Calculated properties

formula & symmetry & case & theory & formation energy [eV] \\
\hline
GaSc$_{2}$Y$_{3}$N$_{6}$ & Cm, #8 & neutral Ga-on-Sc antisite defect (Ga$_{Sc}$) (site 1 of 2), 36-atom cell, from the pure elements & r²SCAN & 4.41 \\